| formula | symmetry | system | method | remark | result |
|---|---|---|---|---|---|
| Si–O bond cleavage in SiH2(OH)–OSiH3 (HSQ cluster model) by H3PO4 in aqueous solution | - | 3 additional explicit water molecules, 1 M etchant, associative mechanism | r²SCAN-D4/SMD//B3LYP-D4 | this method missed its lab check | Gibbs energy of the reactant complex relative to the separated reactants (25 °C) 14.6 kJ/mol; Gibbs energy of the first transition state relative to the separated reactants (Si-O forms, 25 °C) 59.6 kJ/mol; Gibbs energy of the intermediate relative to the separated reactants (adduct, 25 °C) 52.6 kJ/mol; Gibbs energy of the second transition state relative to the separated reactants (Si-O breaks and H transfer, 25 °C) 52.6 kJ/mol; Gibbs energy of the product complex relative to the separated reactants (25 °C) 30.5 kJ/mol |
| aqueous cleavage of the Si-Si bond of Si(SiH3)(CH3)(OH)-SiH3 (a cluster model of silicon with carbon) by HF2⁻ | - | 3 additional explicit water molecules, 1 M etchant, associative mechanism | ωB97M-V/SMD//B3LYP-D4 | this method missed its lab check | electronic energy of the reactant complex relative to the separated reactants -41.2 kJ/mol; electronic energy of the first transition state relative to the separated reactants (Si-F forms) -2.7 kJ/mol; electronic energy of the first intermediate relative to the separated reactants (adduct) -12.8 kJ/mol; electronic energy of the second transition state relative to the separated reactants (Si-Si breaks) 3.8 kJ/mol; electronic energy of the second intermediate relative to the separated reactants (with the bond broken and a new group on the center) -8.5 kJ/mol; electronic energy of the third transition state relative to the separated reactants (3 H transfers) 4.5 kJ/mol |
| Ru2 Si1 | Pnma, #62 | free-standing [010] nanowire (d = 0.45 nm), 5 atoms per unit cell, composition Ru3Si2, T = 300 K, transport along the wire axis | RPBE on rescaled r²SCAN geometries | not checked against measurements | ballistic conductance 1.81 G₀; ballistic conductance per cross-sectional area 0.845 ×10¹⁵ S/m²; ratio to the bulk's ballistic conductance per area 1.14; ratio to the bulk's conductivity (at the same constant relaxation time) 1.89; share of the ballistic conductance in the majority spin channel 44 % |
| unpassivated clean In0.5Ga0.5P(110) surface | - | reaction AsH3(g) → AsH2* + H* (dissociative adsorption; AsH2 goes to the Ga atom and H to the P atom) at two bonded surface atoms (bare Ga and bare P), 1.36 nm² supercell | transition-state theory on HSE06-D3(BJ)//r²SCAN+rVV10 | r2SCAN+rVV10 missed its lab check on barriers; one random arrangement of the alloy | log10 of the rate of crossing the barrier in s⁻¹ (from the gas at 1 Torr, per free site, 400 °C) 0.6; log10 of the rate of crossing the barrier in s⁻¹ (from the gas at 1 Torr, per free site, 550 °C) 1.0; log10 of the rate of crossing the barrier in s⁻¹ (from the gas at 1 Torr, per free site, 700 °C) 1.3; log10 of the rate constant of crossing the barrier in s⁻¹ (from the adsorbed state, 400 °C) 5.0; log10 of the rate constant of crossing the barrier in s⁻¹ (from the adsorbed state, 550 °C) 6.3; log10 of the rate constant of crossing the barrier in s⁻¹ (from the adsorbed state, 700 °C) 7.3 |